Simulation summary

Q: What does hybrid DFT (HSE06) give for rhombohedral AgAsS2O8 (R-3)?
A: The computed band gap is 4.9 eV.